DFT results

* MgGeS₂ (P4/mmm): HSE06 hybrid DFT volume 18.6 Å³/atom
* ZrTe₂ (P3̄m1): PET-OMAD-S (machine-learned potential) (remark: without LO-TO splitting) highest zone-center phonon frequency 223 cm-1
* Cs₂NaBi (P6₃/mmc): DFT (PBEsol) elastic constant C33 15.16 GPa, elastic constant C44 7.05 GPa, Poisson's ratio (Hill average) 0.236, longitudinal speed of sound in a polycrystal 2.104 km/s, transverse speed of sound in a polycrystal 1.236 km/s, elastic Debye temperature 114.0 K
* AsNiO3 (Pnma): HSE06 hybrid DFT (remark: not the ground state) net magnetic moment 0.20 μB/atom